When an O atom (neighbours Ga at 1.82 Å (which has 4 O), Zn at 2.09 Å (5 O), In at 2.15 Å (4 O); 3.84 Å from the defect) at interstitial H (charge -1; as H on metal; nearest metals In at 1.9 Å, In at 2.1 Å, Ga at 3.1 Å, Zn at 3.3 Å and Zn at 3.5 Å) in amorphous InGaZnO4 of low density (5.24 g/cm³) is calculated with HSE06 ΔSCF on r²SCAN geometries (remark: not checked against measurements; a learned potential made the glass; usually not the lowest form at this charge; without the cell's charged background, about 0.2 eV higher per unit of positive charge), the O 1s core-level shift (CLS) from the mean O binding energy in the pristine film is -0.48 eV.